| Formula | Symmetry | Method | Remark | Energy relative to the composition-weighted average of LaAuSi and LaAgSi in their P63/mmc forms [meV/atom] |
|---|---|---|---|---|
| Au3AgLa4Si4 | Imm2 | r2SCAN+D3(BJ)+SOC | doubtful: it includes the strain energy of another functional's geometry | 3.668 |
| La2AgAuSi2 | C2/m | MS1 | doubtful: it includes the strain energy of another functional's geometry | 3.892 |